Computed values

amorphous In-Ga-Zn oxide (In:Ga:Zn = 5:1:6), Zn atom (bonded to 5 O; 3.95 Å from the defect) at interstitial H (charge +1; as a hydroxyl; nearest metals Zn at 2.4 Å, Ga at 2.6 Å, Zn at 2.6 Å, Zn at 2.7 Å and In at 2.8 Å); DFT-r2SCAN (remark: such values missed their lab check; a learned potential made the glass; the sign means little, as η is near 1); ⁶⁷Zn quadrupole coupling constant (C_Q): 14.7 MHz; quadrupolar asymmetry parameter η<sub>Q</sub>: 0.91
amorphous In-Zn-O with In:Zn = 1:2, In atom (bonded to 5 O; to 6 O without the defect; 3.56 Å from the defect) at an O vacancy (charge +2; the missing O was bonded to 2 In and 2 Zn; nearest metals Zn at 1.7 Å, In at 2.2 Å, In at 2.3 Å, Zn at 2.9 Å and Zn at 3.2 Å); HSE06 on r²SCAN geometries (remark: such values missed their lab check, which had only other elements; a learned potential made the glass); QCC C_Q for In-115: 243 MHz
β-ZrF4(100), reaction Zr(PEt3)* + 4 F* → Zr vacancy + ZrF4(PEt3)(g) at a top Zr atom (originally bonded to 6 F), 1.54 nm² cell; RPBE//r²SCAN+rVV10 (remark: not checked against measurements); energy cost of releasing the etch product from the surface into the gas phase: 0.43 eV
ligand redistribution Ti(CH<sub>3</sub>)Cl<sub>3</sub>(g) + SiCl<sub>4</sub>(g) → TiCl<sub>4</sub>(g) + SiCl<sub>3</sub>CH<sub>3</sub>(g); transition-state theory with Eckart tunneling on r²SCAN-D4//ωB97X-D3(BJ) (remark: not checked against measurements); log10 of the high-pressure-limit rate constant (cm³ molecule⁻¹ s⁻¹) at 100 °C: -35.9; log10 of the high-pressure-limit rate constant (cm³ molecule⁻¹ s⁻¹) at 200 °C: -31.7; log10 of the high-pressure-limit rate constant (cm³ molecule⁻¹ s⁻¹) at 300 °C: -28.9; log10 of the high-pressure-limit rate constant (cm³ molecule⁻¹ s⁻¹) at 400 °C: -27.0
CH<sub>2</sub>NH(ads) → CH<sub>2</sub>(ads) + NH(ads) on Al-terminated ZrAl3-type ZrAl<sub>3</sub>(110); harmonic transition-state theory on RPBE//rev-vdW-DF2; log10 of the forward rate coefficient in s⁻¹ at 200 °C: 3.0; log10 of the forward rate coefficient in s⁻¹ at 300 °C: 4.9; log10 of the forward rate coefficient in s⁻¹ at 400 °C: 6.2; log10 of the reverse rate constant in s⁻¹ at 300 °C, per site at unit coverages: -7.5; common logarithm of the reaction probability per molecule striking the surface from the gas at 300 °C: -3.9
the reaction Rh(acac)(cod)* → Rh(cod)* + acac* on Rh(211) precovered with 5.6 CH3 per nm², 1.78 nm² cell, acac: acetylacetonate, cod: 1,5-cyclooctadiene; RPBE//rev-vdW-DF2 (remark: the barrier may be too high, as the path starts above the reactants' lowest state; the clean surface was searched harder than the layer; DFT didn't follow the whole path; the top lies below the separated reactants or products); TS energy shift, covered minus clean surface, gas-referenced: 3.14 eV
m-HfO<sub>2</sub>, substitutional Ca impurity at the Hf site, charge -1, spin 1/2, about C1 symmetry, nucleus: O with 2 Hf at 1.96 to 2.04 Å and 1 Ca at 2.20 Å, 2.93 Å from the atom with the most spin; DFT-HSE06 (remark: this charge is never the stable one); atomic p spin population ρ<sub>p</sub> (PAW sphere): 0.014 electrons
arsenic vacancy (V_As) in the vicinity of the Al<sub>2</sub>O<sub>3</sub>/In<sub>0.5</sub>Ga<sub>0.5</sub>As(110) interface, 5.0 Å into the In0.5Ga0.5As from interface 1, the upper (110) face of In0.5Ga0.5As against Al2O3, at a site bonded to 2 Ga + 2 In, Fermi level at the VBM of In0.5Ga0.5As, against grey As; DFT-HSE06 (remark: one site in one model; not checked against measurements); formation energy of the 0 charge state: 2.97 eV